DFT results

Ni3Ru3MoTi (#99); rVV10; heat of formation -0.19 eV per atom
sodium wolframate (#121); r2SCAN; heat of formation -2.25 eV per atom; vs lab value: Na2WO4 (Fd-3m): formation enthalpy -1544.7 kJ/mol (single crystal, 298.15 K, solution calorimetry)